Simulation summary

formula, case, functional, remark, result
dangling bond of N3≡Ga• type near the GaN(1-100)/SiO2 interface, "0.7 Å into the GaN from interface 1, total charge +1, reaction: Ga-H + H on an anion → bare Ga + H2", r2SCAN meta-GGA, "one path at one site in one model; the H2 is bound to the site; the end is hardly a minimum; only H's modes are counted, with one too many at the saddle; not checked against measurements", "vibrational zero-point term in the forward activation barrier for ¹H -0.077 eV; zero-point energy of the transition state minus that of the reactant state, with deuterium -0.054 eV; ΔZPE of the reverse barrier with hydrogen -0.017 eV; ΔE_ZPE,rev (D) -0.012 eV; ΔZPE of reaction for H -0.060 eV; change in reaction energy due to zero-point energy, deuterated -0.042 eV"
O vacancy near the amorphous SiO2/amorphous InGaZnO4 interface (model 2), "0.5 Å into the amorphous InGaZnO4 from interface 2, total charge 0, reaction: the O vacancy + H2 → 2 H on its cations", r2SCAN meta-GGA, one path at one site in one model; only H's modes are counted; not checked against measurements, "vibrational zero-point term in the forward activation barrier for ¹H -0.045 eV; zero-point energy of the transition state minus that of the reactant state, with deuterium -0.032 eV; ΔZPE of the reverse barrier with hydrogen -0.064 eV; ΔE_ZPE,rev (D) -0.045 eV; ΔZPE of reaction for H 0.019 eV; change in reaction energy due to zero-point energy, deuterated 0.013 eV"
dissociation of adsorbed Si2H6 into adsorbed SiH3SiH2 and H on Br-precovered Mo(110) (3.6 Br atoms per nm²), surface cell area 1.12 nm², rev-vdW-DF2, a reactant or product has no intact minimum; further bonds break past the saddle, E_ZPE(TS) − E_ZPE(IS) -0.05 eV
an O vacancy near the interface of Al-doped HfO2/SiO2 on Si(001), "0.2 Å into the amorphous HfO2 from interface 3, the second interface of SiO2 with HfO2, total charge +1, reaction: H in the O vacancy → the vacancy + H on a nearby anion", r2SCAN meta-GGA, one path at one site in one model; an end point may not be fully relaxed; the products have a lower arrangement; only H's modes are counted; not checked against measurements, "vibrational zero-point term in the forward activation barrier for ¹H -0.083 eV; zero-point energy of the transition state minus that of the reactant state, with deuterium -0.059 eV; ΔZPE of the reverse barrier with hydrogen -0.158 eV; ΔE_ZPE,rev (D) -0.112 eV; ΔZPE of reaction for H 0.075 eV; change in reaction energy due to zero-point energy, deuterated 0.053 eV"